Simulation summary

## cyclo-C(CH2CH3)(O)CHCCHCH adsorption structure on Rh(211)
rev-vdW-DF2 results
shortest interfacial O–Rh bond, adsorbate O to surface Rh: 2.04 Å
shortest interfacial C–Rh bond, adsorbate C to surface Rh: 2.03 Å
length of the longest C-C bond within the adsorbed species: 1.55 Å
intra-adsorbate C–O bond length: 1.45 Å

## reaction AlH(N(CH3)2)2* → AlH(N(CH3)2)* + N(CH3)2* on Al/Sc-terminated Al3Sc(111)
harmonic transition-state theory on rev-vdW-DF2 results
remark: this method missed its lab check on barriers
log10 of the forward rate constant in s⁻¹ at 200 °C: 6.1
log10 of the forward rate constant in s⁻¹ at 300 °C: 7.3
log10 of the forward rate constant in s⁻¹ at 400 °C: 8.2
log10 of the reverse rate constant in s⁻¹ at 300 °C, per site at unit coverages: 8.7
log10 of the reactive sticking coefficient at 300 °C: 0.0

## α-cristobalite SiO2(101) with 4.9 single silanols per nm², reaction O-H* + MgCp2 → O-Mg(C5H5)* + CpH (first ligand exchange), 1.63 nm² cell
transition-state theory on rev-vdW-DF2//r²SCAN+rVV10 results
remark: r2SCAN+rVV10 missed its lab check on barriers; the products lie above the transition state
log10(k/s⁻¹) from the adsorbed state at 100 °C: 10.0
log10(k/s⁻¹) from the adsorbed state at 200 °C: 10.5
log10(k/s⁻¹) from the adsorbed state at 300 °C: 10.9
log10(k/s⁻¹) from the adsorbed state at 400 °C: 11.2

## CoAl [No. 221], unsupported 1.2-nm-thick nanosheet with (110) faces, made, 6 atomic layers
r²SCAN on rescaled PBEsol geometries results
remark: this method missed its lab check on elements' work functions
electron work function: 4.92 eV

## t-phase Hf0.5Zr0.5O2 (space group P42/nmc) with 6.25 cation% Ti, clamped to the polar phase's (001) plane at -3% biaxial strain, in its own lowest orientation, one quasi-random Hf15Zr15Ti2O64 cell
DFT-r2SCAN results
remark: not checked against measurements; the tetragonal cell has distorted in this method
minimum pseudocubic lattice parameter: 4.880 Å
middle pseudocubic lattice parameter: 5.107 Å
pseudocubic long-axis length: 5.310 Å

## short-circuited SrRuO3/BaTiO3/SrRuO3 (001) capacitor with a tetragonal P4mm film and SrO-terminated electrodes, 17 cation planes thick, ending in TiO2, cubic perovskite SrRuO3 strained to fit the film, abrupt single-domain model, with Zr in place of all the outermost cations at its top interface, polarized away from the top interface, at the interface that the polarization points away from
r²SCAN+rVV10 results
remark: not checked against measurements
interfacial separation (outermost film cations to first electrode plane): 2.16 Å
Δz_buckling (first electrode layer): 0.06 Å
Bader charge summed over the near half of the electrode, per interface area: 1.42 e/nm²
average atoms-in-molecules (AIM) charge q(O) of the film's outermost oxygen: -1.38 e
maximum O–cation rumpling at the film's termination (positive for O outward): 0.23 Å

## Zn in place of one Ru atom 0.7 Å below the Ru(10-10) surface
BEEF-vdW on rescaled rev-vdW-DF2 geometries results
remark: the same calculation in rev-vdW-DF2 missed its lab check on pure metals
substitution energy of Zn for Ru relative to bulk Zn and bulk Ru: -0.51 eV
seg. energy (ref. like site at depth 4.6 Å, negative favors this site): -0.95 eV

## hcp Co [P63/mmc], Mn migration by the vacancy mechanism, path: the lowest for long-range travel, on Co's site, paired with a vacancy of Co
RPBE results
remark: a rival form or path lies close; this method missed its lab check
migration barrier at a hydrostatic volumetric strain of -1.5%: 0.901 eV
migration barrier at a hydrostatic volumetric strain of +1.5%: 0.773 eV
migration energy at -2% biaxial strain in the (001) plane: 0.881 eV
migration energy at +2% biaxial strain in the (001) plane: 0.790 eV
diffusion barrier for the most favourable orientation under uniaxial [100] loading, strain -1%: 0.794 eV
diffusion barrier for the most favourable orientation under uniaxial [100] loading, strain +1%: 0.801 eV

## a free-standing (111) film of 2 cation layers cut from monoclinic (P21/c) ZrO2, with 4 × (O replaced by 2 F) on each face per 49 Å² cell
one-shot HSE06 on r²SCAN+rVV10 orbitals and geometries results
remark: this method missed its lab check; the k-mesh can miss a band edge
E_vac − E_VBM(bulk) averaged over both surfaces: 10.75 eV

## amorphous In-Ga-Zn oxide (In:Ga:Zn = 3:2:1), O atom (bonded to 3 In; 3.07 Å from the defect) at an O vacancy (charge 0; the missing O was bonded to 2 In, 1 Ga and 1 Zn; nearest metals Zn at 1.7 Å, Ga at 1.7 Å, In at 2.6 Å, In at 3.0 Å and In at 3.7 Å)
HSE06 on r²SCAN geometries results
remark: such values missed their lab check; a learned potential made the glass
¹⁷O QCC (C_Q): 5.34 MHz

## N vacancy at the 180° domain wall on (10-10) in wurtzite AlN, the zigzag inversion boundary IDB*, at +2% biaxial strain across the polar axis, charge +1, one defect per 93 Å² of wall, wall moving held flat
HSE06 on r²SCAN+rVV10 geometries results
remark: not checked against measurements
domain-wall motion barrier without the defect, for the same wall area: 2.491 eV

## amorphous HfO2 surface with an OH density of 6.7 nm⁻², reaction O-H* + Ru(EtCp)2 → O-Ru(EtCp)* + EtCpH (Ru(EtCp)2 = bis(ethylcyclopentadienyl)ruthenium) at a full inhibitor layer of ethanol (bound by EtOH + OH* → C2H5O* + H2O; 5.9 per nm²), 1.19 nm² cell
r²SCAN+rVV10 results
remark: not checked against measurements; from a constrained structure, not a true saddle; one patch of a glass that a learned potential made
TS energy relative to separated reactants: 6.05 eV
ΔE‡ (from the adsorbed state): 6.83 eV
transition-state destabilization by the inhibitor (positive if raised), inhibited minus uninhibited surface at their respective best sites: 5.38 eV